Crystal; Symmetry; Method; Average volume per atom [Å3/atom]
Ag2 Br6 Cu1 Pb1; P1, no. 1; r²SCAN+rVV10; 28